## V$_7$SiAl$_4$C$_4$ (C2/m), short dopant–dopant distance
r²SCAN results
shortest Si···Si pair distance d$_{min}$: 2.808 angstrom

## Sr$_2$Ga$_6$Al$_7$Si (P1), intermediate pair configuration
r²SCAN results
shortest Si···Si pair distance d$_{min}$: 3.435 angstrom

## Ga$_7$AlSiAs$_7$ (P1), short dopant–dopant distance
r²SCAN results
shortest Si···Si pair distance d$_{min}$: 3.967 angstrom